{"compound": "NaTi2CAs", "space_group": "#99", "system": "under uniaxial strain of -3.6% in the [100] direction", "method": "RPBE", "remark": "doubtful", "density of states within about 0.2 eV of the Fermi energy [states/eV per atom]": 0.510}
{"compound": "TiSnTe4", "space_group": "#156", "system": "under an applied pressure of 1.5 GPa", "method": "r²SCAN", "density of states within about 0.2 eV of the Fermi energy [states/eV per atom]": 0.473}
{"compound": "PtNiSi", "space_group": "#216", "system": "under an applied pressure of 2.5 GPa", "method": "LDA", "density of states within about 0.2 eV of the Fermi energy [states/eV per atom]": 0.568, "Fermi velocity averaged over the Fermi surface [10⁵ m/s]": 7.008}
{"compound": "Cs2TaBiS6", "space_group": "#225", "system": "cell parameters taken from Cs2TaNbS6", "method": "LDA", "density of states within about 0.2 eV of the Fermi energy [states/eV per atom]": 0.795}
{"compound": "TaNb2N3", "space_group": "#139", "method": "r²SCAN", "density of states within about 0.2 eV of the Fermi energy [states/eV per atom]": 0.417}
{"compound": "Ta2CoCu", "space_group": "#123", "method": "WC", "density of states within about 0.2 eV of the Fermi energy [states/eV per atom]": 1.040, "Fermi velocity averaged over the Fermi surface [10⁵ m/s]": 3.373}
{"compound": "HfPtS2Te2", "space_group": "#6", "system": "-2% (001) biaxial strain", "method": "r²SCAN+rVV10", "density of states within about 0.2 eV of the Fermi energy [states/eV per atom]": 0.192}
{"compound": "SnWSe4", "space_group": "P2/m", "system": "at 2 GPa", "method": "PBE", "density of states within about 0.2 eV of the Fermi energy [states/eV per atom]": 0.394}
{"compound": "Ag3Pt", "space_group": "Pm-3m", "method": "PW91", "density of states within about 0.2 eV of the Fermi energy [states/eV per atom]": 0.281, "Fermi velocity averaged over the Fermi surface [10⁵ m/s]": 8.600}
{"compound": "Ti3InN4", "space_group": "#221", "method": "WC", "density of states within about 0.2 eV of the Fermi energy [states/eV per atom]": 0.464}
{"compound": "FePtPdNi", "space_group": "#47", "system": "under uniaxial strain of +2% in the [001] direction", "method": "PW91", "density of states within about 0.2 eV of the Fermi energy [states/eV per atom]": 0.849, "Fermi velocity averaged over the Fermi surface [10⁵ m/s]": 3.025, "spin polarization P close to the Fermi level [%]": -58.81, "largest local magnetic moment (spin contribution) [μ_B]": 3.227}
{"compound": "HfNb", "space_group": "#11", "system": "cell parameters taken from TaNb", "method": "vdW-DF", "density of states within about 0.2 eV of the Fermi energy [states/eV per atom]": 1.377, "Fermi velocity averaged over the Fermi surface [10⁵ m/s]": 3.198}